Calculations on an In atom (neighbours O at 2.01, 2.07, 2.09 and 2.10 Å; nearest metal Ga at 3.23 Å; 4.42 Å from the defect) at an O vacancy (charge +1; the missing O was bonded to 3 In and 1 Ga; nearest metals Ga at 1.7 Å, In at 1.9 Å, In at 2.4 Å, In at 3.2 Å and Ga at 3.4 Å) in a-InGaO (In:Ga = 3:1) with DFT-r2SCAN (remark: not checked against measurements; a learned potential made the glass; it may ionize in a larger cell; this method's Ga and In couplings were 30 to 70% too small in two measured radicals; the isotropic part lacks core polarization; this form is never the stable one in HSE06) yield an a_iso(¹¹⁵In) of 186 MHz, a smallest-magnitude principal value of the ¹¹⁵In hyperfine tensor of 181 MHz, an intermediate-magnitude principal value of the ¹¹⁵In hyperfine tensor of 182 MHz and a ¹¹⁵In hyperfine interaction along the principal axis of strongest coupling of 196 MHz.
Calculations on P occupying Ru sites at a symmetric tilt boundary in CsCl-type RuAl (Σ = 5, boundary plane (310), tilt axis [001]) (solute concentration per unit boundary area: 1.18 nm⁻²) with DFT-r2SCAN yield a nearest-neighbour P–Ru spacing (minimum) of 2.25 Å, a nearest-neighbour P–Al spacing (minimum) of 2.38 Å, a Bader charge qB of the P impurity of -0.78 e and a Δδn (normal expansion, relative to clean GB) of 0.06 Å.
Calculations on Pca2₁ HfO2 with Y on 6.25% and Nb on 6.25% of the cation sites (fully relaxed, single Hf28Y2Nb2O64 SQS) with DFT-HSE06 yield a mean static k value at fixed strain of 22.2, a static dielectric constant along the long a axis at fixed strain of 19.4, a clamped static relative permittivity along b of 24.2 and a low-frequency dielectric constant along [001], the polar axis, at constant strain of 22.9.
With DLPNO-CCSD(T)/CBS//B3LYP-D4 plus ωB97M-V/SMD solvation, we obtain for the H2O2 + Ge(OH)3(OGeF3) reaction yielding GeF3(OOH) + Ge(OH)4 in water (undissociated solutes at 1 mol L⁻¹ in pure water, no explicit solvent molecules) (remark: checked against only a few measurements) a reaction Gibbs energy ΔrG at 25 °C of 23.4 kJ/mol.
Calculations on Mo(CO)5(ads) → Mo(CO)4(ads) + CO(ads) on hexagonal MoSi2(10-11) (Si termination) with r²SCAN+rVV10//rev-vdW-DF2 (remark: this method puts whole depositions too far uphill; the surface itself rearranges) yield a reaction energy at infinite separation of the adsorbed species of -0.55 eV.
With r²SCAN + Kubo-Greenwood on PBEsol geometries, we obtain for a random distribution of B on the Si sublattice of NiSi2 in Fm-3m (mean over directions with stationary atoms, defect-to-lattice-site ratio 5.8:100, or 9% of the silicon positions) (remark: not checked against measurements; the extrapolation to zero broadening is over 20% unsure; may be somewhat high, as the method gives the perfect crystal a resistivity too) a ρ_res of 8.3 μΩ·cm and a residual electrical resistivity normalized by defect concentration of 1.4 μΩ cm per % of sites.
Calculations on gaseous HfCl(OEt) (name: chloro(ethoxo)hafnium) with r²SCAN-D4//ωB97X-D3(BJ) (remark: not checked against measurements) yield a vertical photodetachment energy of the anion of 0.89 eV.
With ωB97X-D3(BJ), we obtain for gaseous RuH(NHSi(NH2)3)(cymene) (cymene: p-cymene) a permanent electric dipole moment (μ) of 1.89 D.